[r²SCAN on r²SCAN+rVV10 geometries] OH-terminated amorphous HfO₂ (6.7 OH nm⁻²), surface Hf atom (bonded to 6 O, and to O of the adsorbate; 3.2 Å below the adsorbate-free surface's top heavy atom) beside intact adsorbed iPrOH, surface coverage 0.84 nm⁻² (remark: one small patch, and a learned potential made the glass): atoms-in-molecules (AIM) charge on Hf in the ground state = 2.63 e, Hf Bader charge (core-hole state, incl. hole charge) = 2.78 e
[r²SCAN on r²SCAN+rVV10 geometries] dried amorphous SiO₂ surface with strained, exposed Si and a free OH density of 1.4 nm⁻², Hf atom (bonded to 3 N and 5 C, and to O of the surface) of intact adsorbed HfCp(NMe2)3, surface coverage 0.69 nm⁻² (remark: one small patch, and a learned potential made the glass; the surface is metastable, as it has a lower form; partly dissociated, with a bond stretched by over 18%): atoms-in-molecules (AIM) charge on Hf in the ground state = 2.32 e, Hf Bader charge (core-hole state, incl. hole charge) = 2.27 e, adsorbate Bader electron gain in the core-hole state (overstates charge transfer) = 0.22